DFT-r2SCAN gives FePd2Be3 [P4/mmm] a crystal density of 7.84 g cm⁻³ and a cohesive energy of the solid of 4.40 eV/atom.

DFT-r2SCAN gives Ca4Ga2SnN6 [C2/m] a crystal density of 4.58 g cm⁻³ and a cohesive energy of the solid of 4.32 eV/atom.

DFT-r2SCAN predicts that Ga2Ge7 [P21/m] has a crystal density of 5.37 g cm⁻³, a formation energy with respect to competing phases of 40 meV per atom, a cohesive energy of the solid of 3.61 eV/atom and a density of states at the Fermi level of 0.15 per eV per atom.

r2SCAN+U predicts that MgBe4O5 [Cmc21] has a crystal density of 3.12 g cm⁻³.

r2SCAN+rVV10 predicts that AuGeSe3 [P-1] has a crystal density of 5.96 g cm⁻³, a formation energy with respect to competing phases of 26 meV per atom and a cohesive energy of the solid of 3.39 eV/atom.

r2SCAN+rVV10 gives CrHfO5 [Pnnm] a crystal density of 5.92 g cm⁻³, a formation energy with respect to competing phases of 26 meV per atom and a cohesive energy of the solid of 6.13 eV/atom.

r2SCAN+rVV10 predicts that Au2SbI [P-3] has a crystal density of 9.51 g cm⁻³, a formation energy with respect to competing phases of 75 meV per atom, a cohesive energy of the solid of 3.03 eV/atom and a density of states at the Fermi level of 0.24 per eV per atom.

DFT-r2SCAN gives CaScCF [R3m] a crystal density of 2.90 g cm⁻³, a formation energy with respect to competing phases of 295 meV per atom, a cohesive energy of the solid of 5.26 eV/atom and a density of states at the Fermi level of 0.08 per eV per atom.

r2SCAN+rVV10 gives MnVSe3F [C2/m] a crystal density of 5.24 g cm⁻³, a formation energy with respect to competing phases of 46 meV per atom, a cohesive energy of the solid of 4.21 eV/atom and a density of states at the Fermi level of 0.32 per eV per atom.

DFT-r2SCAN predicts that Sc12Co7B16 [P6/mmm] has a crystal density of 4.60 g cm⁻³, a formation energy with respect to competing phases of 78 meV per atom, a cohesive energy of the solid of 5.79 eV/atom and a density of states at the Fermi level of 0.36 per eV per atom.

r2SCAN+rVV10 predicts that Ni3TiTe5 [P63mc] has a crystal density of 7.76 g cm⁻³, a formation energy with respect to competing phases of 108 meV per atom, a cohesive energy of the solid of 3.89 eV/atom and a density of states at the Fermi level of 0.57 per eV per atom.

r2SCAN+U predicts that Fe3O4 [P21/m] has a crystal density of 5.02 g cm⁻³ and a formation energy with respect to competing phases of 35 meV per atom. Experimentally, Fe3O4 (inverse spinel, Fd-3m) has a density of 5.2 g/cm³.

r2SCAN+D4 predicts that Cd2SeI2 [P-3m1] has a crystal density of 6.05 g cm⁻³.

DFT-PBEsol gives FrK2As [Fm-3m] a crystal density of 4.37 g cm⁻³ and a formation energy with respect to competing phases of 38 meV per atom.

r2SCAN+rVV10 predicts that AsF5 (arsenic pentafluoride) [P63/mmc] has a crystal density of 3.43 g cm⁻³, a formation energy with respect to competing phases of -334 meV per atom and a cohesive energy of the solid of 3.50 eV/atom.

r2SCAN+rVV10 predicts that HoY3Cu4Ge4 [P63mc] has a crystal density of 7.23 g cm⁻³, a formation energy with respect to competing phases of 2 meV per atom and a density of states at the Fermi level of 0.20 per eV per atom.